First-principles data

With transition-state theory on r2SCAN+rVV10, we obtain for H2 adsorbed on amorphous HfO2 with 6.7 OH per nm², carrying the product of O-H* + CoCp2 → O-Co(C5H5)* + CpH (1.19 nm² cell) (remark: not checked against measurements; one patch of a glass that a learned potential made; the precursor's own reaction is doubtful; the reference surface relaxed to a lower form) a log10 of the prefactor of molecular desorption in s⁻¹ (250 °C) of 12.5, a log10 of the rate constant of molecular desorption in s⁻¹ (150 °C) of 12.7, a log10 of the rate constant of molecular desorption in s⁻¹ (250 °C) of 12.7, a log10 of the rate constant of molecular desorption in s⁻¹ (350 °C) of 12.6 and a log10 of the rate constant of molecular desorption in s⁻¹ (450 °C) of 12.6.